Computed values

O vacancy in amorphous In2O3 (in cells of 150 atoms), Fermi level at the conduction band minimum, against ½O2 by DFT (r2SCAN) (remark: a learned potential made the glass; not checked against measurements; some of its traps are shallow in r2SCAN, and may ionise in a larger cell) → standard deviation of the formation energy over sites, charge state 0 0.54 eV
amorphous mixed oxide of indium, gallium and zinc in the atomic proportions 1:1:2, In atom (neighbours O at 2.03, 2.10, 2.11 and 2.17 Å; nearest metal Ga at 2.65 Å; 2.31 Å from the defect) at an O vacancy holding one H (charge 0; as H on metal; the missing O was bonded to 1 In and 2 Zn; nearest metals Zn at 1.7 Å, Zn at 2.0 Å, In at 2.3 Å, Zn at 3.0 Å and Zn at 3.1 Å) by DFT (r2SCAN) (remark: not checked against measurements; a learned potential made the glass; this method's Ga and In couplings were 30 to 70% too small in two measured radicals; the isotropic part lacks core polarization; this form is never the stable one in HSE06) → isotropic ¹¹⁵In HFCC 1551 MHz, principal ¹¹⁵In hyperfine coupling constant of least magnitude 1473 MHz, principal ¹¹⁵In hyperfine coupling constant of intermediate magnitude 1481 MHz, principal hyperfine parameter Aii of ¹¹⁵In (largest in magnitude) 1698 MHz
otherwise H-covered Si(001)-(2×1) with SB steps (rebonded), reaction Br* + H* → HBr(g) (recombinative desorption) at two neighbouring rebonded atoms at a step's foot (Si-Br and Ge-H), 4.73 nm² cell by RPBE//r²SCAN+rVV10 (remark: not checked against measurements) → reaction energy including product desorption 2.44 eV
amorphous In-Ga-Zn oxide (In:Ga:Zn = 3:2:1), In atom (bonded to 6 O; 2.09 Å from the defect) at an O vacancy (charge +2; the missing O was bonded to 1 In and 2 Ga; nearest metals Ga at 1.9 Å, Ga at 2.1 Å, In at 2.1 Å, In at 3.3 Å and Ga at 3.5 Å) by DFT (r2SCAN) (remark: not checked against measurements; a learned potential made the glass; includes a lasting rearrangement of the glass; without the cell's charged background, about 0.2 eV higher per unit of positive charge; with the core hole its sign may differ) → initial-state In 1s binding energy relative to the average for indium in the defect-free film 0.85 eV, defect-induced initial-state shift in the In 1s binding energy of the same atom 0.45 eV
InN (P63mc) at a doping level of 2.0×10²¹ cm⁻³ (6.25% substitution of In by Ge), periodic array of neutral dopants, at the undoped r2SCAN lattice, no spin-orbit coupling by LAK on r²SCAN geometries (remark: not checked against measurements) → rigid-band Fermi level above the CBM of the pristine host at the same electron density 2.016 eV, g(EF) of the undoped host in the rigid-band model at equal electron concentration 2.9e+21 per eV per cm³
chlorine solute at the Σ3[1-10](111) symmetrical tilt grain boundary in body-centered cubic tungsten, one solute atom per 0.70 nm² by DFT (r2SCAN) (remark: only its sign was checked against measurements) → solute-induced change in the work of separation per solute atom in the Rice-Wang model, lowest-energy site on either fracture surface (negative = embrittling) -4.99 eV, change in ideal work of separation per area, solute in its most stable free-surface site on either side -1.15 J/m^2
transition state of the gas-phase ligand exchange CoCp2 + Al(CH3)3 → Co(CH3)Cp + Al(CH3)2Cp, doublet path, step 1 of 2 by ωB97X-D3(BJ) (remark: spin-contaminated) → Co–C distance (bond broken in the reaction) 2.11 angstrom, Mayer bond order for the cobalt–carbon bond that undergoes cleavage in the reaction 1.43, Al–C distance (bond broken in the reaction) 1.99 angstrom, Mayer bond order for the aluminum–carbon bond that undergoes cleavage in the reaction 0.97, Co–C distance (bond formed in the reaction) 2.80 angstrom, Co-C Mayer bond order (bond formed by the reaction) 0.13
a-Si2N2O slab carrying 1.7 NH2, 3.4 OH and 3.4 NH per nm² of surface, etch step (*O)SiF3 + H2O(g) → *OH + SiF3(OH)(g) (H2O breaking the last Si-O back bond; once the site has reacted with 2 HF; the site also has a dative bond to *NH2), at the Si that starts bonded to F at 1.64, F at 1.64, F at 1.67, N at 1.74 and O at 1.77 Å, whose 1.77 Å bond breaks, 1.18 nm² cell by HSE06-D3(BJ)//r²SCAN+rVV10 (remark: its edge-sharing tetrahedra may be unusually reactive; one patch of a glass that a learned potential made; one site of one small amorphous model; other bonds change too; the reference surface relaxed to a lower form; the surface is metastable, as it has a lower form) → calculated HOMO–LUMO gap of the thin slab after the step (including surface states, any gaseous product removed) 4.85 eV, highest occupied energy level of the slab relative to vacuum after the reaction step and removal of any gaseous product -5.70 eV, position of the slab's lowest empty electronic level after the step and loss of any gaseous product (vacuum level set to zero) -0.85 eV
amorphous mixed oxide of indium, gallium and zinc in the atomic proportions 4:1:1, O atom (neighbours Zn at 1.96 Å (which has 4 O), In at 2.13 Å (5 O), In at 2.16 Å (4 O), In at 2.24 Å (5 O); 2.76 Å from the defect) at an O vacancy holding one H (charge +1; as H on metal; the missing O was bonded to 3 In; nearest metals In at 2.1 Å, In at 2.2 Å, In at 2.2 Å, In at 3.0 Å and In at 3.5 Å) by r²SCAN ΔSCF (remark: not checked against measurements; a learned potential made the glass; without the cell's charged background, about 0.2 eV higher per unit of positive charge) → O 1s core-level binding energy shift relative to the O average in the defect-free film 0.98 eV
amorphous oxide of In and Ga in the atomic ratio 1:2, Ga atom (bonded to 5 O; 3.19 Å from the defect) at interstitial H (charge -1; as a hydroxyl; nearest metals Ga at 2.5 Å, Ga at 2.6 Å, In at 2.7 Å, In at 3.2 Å and Ga at 3.2 Å) by HSE06 on r²SCAN geometries (remark: such values missed their lab check; a learned potential made the glass; metals trap two of the electrons, and in HSE06 such forms are almost never as stable as charge +1) → ⁷¹Ga quadrupolar coupling constant C_Q 14.8 MHz
InGaZnO4 (amorphous, quench rate = 3 K/ps), Zn atom (bonded to 4 O; to 5 O without the defect; 2.21 Å from the defect) at an O vacancy holding two H (charge 0; as two H on metals; the missing O was bonded to 2 In and 2 Zn; nearest metals In at 2.0 Å, Zn at 2.0 Å, Zn at 2.2 Å, In at 2.7 Å and Ga at 3.3 Å) by HSE06 on r²SCAN geometries (remark: such values missed their lab check; a learned potential made the glass) → nuclear quadrupole coupling constant C_Q of ⁶⁷Zn 28.0 MHz
adsorbate-free cubic-phase TaN(100) with structural distortion, surface Ta atom (bonded to 5 N, and to O of the adsorbate; 0.4 Å below the adsorbate-free surface's top heavy atom) beside intact adsorbed OH, coverage 0.65 per nm² by r²SCAN ΔSCF on r²SCAN+rVV10 geometries (remark: its lab check passed, but had no case like this; the thin slab distorts; the surface is metastable, as it has a lower form; the slab is probably too thin, so it may be 0.4 eV off; its calibration, in a metal, may not carry over) → Ta 4f7/2 binding energy (referenced to the Fermi level, calibrated to one measured line) 24.31 eV
layered hexagonal phase of GaN containing beryllium at 4.17% and hafnium at 4.17% of the cation sites, constrained to stay flat, stress-free, one quasi-random Ga44Be2Hf2N48 cell by r²SCAN+rVV10 → unit-cell volume per cation site 22.26 Å^3, c/a lattice parameter ratio 1.433
fragmentation of an isolated Ni(CO)3(PH3) molecule into Ni(CO)3⁻ and PH3 upon electron attachment by CCSD(T)//ωB97X-D3(BJ) (remark: not checked against measurements; some of this molecule's thresholds have a large triples correction) → thermochemical threshold Eth(0 K) 0.06 eV
amorphous In-Ga-Zn oxide (In:Ga:Zn = 3:1:1), In atom (bonded to 6 O; 3.81 Å from the defect) at interstitial H (charge -1; as H on metal; nearest metals Zn at 1.7 Å, In at 1.8 Å, Zn at 2.8 Å, Ga at 3.1 Å and In at 3.2 Å) by DFT (r2SCAN) (remark: such values missed their lab check, which had only other elements; a learned potential made the glass; usually not the lowest form at this charge) → quadrupole coupling constant C_Q of ¹¹⁵In 257 MHz, EFG asymmetry parameter η 0.57
amorphous Ga2O3, Ga atom (bonded to 4 O; 3.96 Å from the defect) at an O vacancy with one H 2.4 Å away (charge -1; as H on metal; the missing O was bonded to 4 Ga; the metals nearest to the vacant site are Ga at 1.2 Å, Ga at 1.5 Å, Ga at 3.2 Å, Ga at 3.4 Å and Ga at 3.4 Å) by HSE06 on r²SCAN geometries (remark: such values missed their lab check; a learned potential made the glass; metals trap two of the electrons) → ⁷¹Ga quadrupolar coupling constant C_Q 13.9 MHz